First-principles data

compound & space group & experiment & theory & E$_{form}$ [eV atom⁻¹] \\
\hline
Sb2O3 & Fd-3m & formation enthalpy -721 kJ/mol (β, cubic) & PET-OMATPES (a learned potential that was trained on r2SCAN), at its own relaxed structure and not DFT's & -1.42 \\